{"compound": "CaZnAl", "space_group": "P-62m", "method": "DFT (LDA)", "density of states within about 0.2 eV of the Fermi level [states/eV per atom]": 0.466}